Computed values

We ran RPBE//r²SCAN+rVV10 on initially bare bixbyite In2O3(111), after replacing 10.1 O per nm² by S (surface unit cell of 1.78 nm²) (remark: a rebuilt layer, which a real surface needn't reach) and found that its shift of the vacuum level from the unmodified surface (against the potential deep in the slab) is 1.12 eV.
When the aqueous-phase ligand substitution [Cd(H₂O)₇]²⁺ + C₂H₂N₃⁻ → [Cd(C₂H₂N₃)(H₂O)₅]⁺ + 2 H₂O (ligand, in any protonation state: 1,2,4-triazole) is calculated with ωB97M-V/C-PCM//B3LYP-D4 with no outer waters (remark: the same calculation in ωB97M-V/SMD missed its lab check), the log10 of the binding constant at 25 °C is 12.0.
We ran ωB97M-V/C-PCM//B3LYP-D4 on Al-O bond breaking by acid hydrolysis (H₃O⁺, aqueous) in the Al(OH)₂(H₂O)-OAl(OH)₂(H₂O) cluster model of Al₂O₃ (explicit solvation by 3 extra waters, 1 molar etchant, hydrolytic mechanism) (remark: this method missed its lab check; the metal has fewer neighbors than in many solids, so may react far more easily than its film; the metal may hold too few waters; ωB97M-V's barriers on metals are below measured ones; forms with a further bridge, which can be much lower, were left out) and found that its Gibbs energy barrier at 25 °C (largest rise from the reactants or any minimum reached first) is 70.2 kJ/mol and its log10 of the Eyring rate per bond in s⁻¹ (25 °C, 1 mol/L of etchant) is 0.5.
We ran harmonic transition-state theory on optB88-vdW//rev-vdW-DF2 on dissociation of adsorbed SiFI₂ into adsorbed SiI₂ and an adsorbed F atom on Ni-terminated δ-Ni₂Si(100) (axes b < a < c) (remark: the same calculation in rev-vdW-DF2 missed its lab check on barriers) and found that its log10 of the forward rate constant in s⁻¹ (200 °C) is -2.8, its log10 of the forward rate constant in s⁻¹ (300 °C) is 0.0 and its log10 of the forward rate constant in s⁻¹ (400 °C) is 1.9.